First-principles data

We ran r2SCAN meta-GGA on Ti2MnN2 (P4/nmm) and found that its formation energy is -1.5 eV/atom. We ran r2SCAN meta-GGA on wadeite-type TiK2Si3O9 and found that its calculated band gap is 3.8 eV.